When substitutional Pt on the Al site in corundum (Al2O3) (charge 0, spin 1/2, about C1 symmetry, nucleus: O with 3 Al at 1.81 to 1.96 Å and 1 Pt at 2.19 Å, 2.19 Å from the atom with the most spin) is calculated with HSE06 hybrid DFT, the principal ¹⁷O hyperfine value (smallest in size) is -69.6 MHz, the principal ¹⁷O hyperfine value (middle in size) is -69.8 MHz, the principal ¹⁷O hyperfine value (largest in size) is -150 MHz and the core-polarization part of the isotropic ¹⁷O hyperfine coupling is 21.5 MHz.